Simulation summary

We ran ωB97M-V//ωB97X-D3(BJ) on the gas-phase dissociative ionization e⁻ + GeMe2(vinyl) → GeMe2 + C2H3⁺ + 2 e⁻ (remark: not checked against measurements; a structure keeps a stray imaginary mode) and found that its thermodynamic energy threshold E_thr at 0 K is 10.85 eV.
We ran r²SCAN-D4//ωB97X-D3(BJ) on the gas-phase DEA channel SbCl2(SH) + e⁻ → SbCl2⁻ + SH (remark: not checked against measurements; a ground state's spin is unsure) and found that its thermodynamic energy threshold E_thr at 0 K is 0.81 eV.